## the Σ3 (110) twist grain boundary in bcc Ta
r²SCAN results
closest Ta-Ta approach: 2.81 Å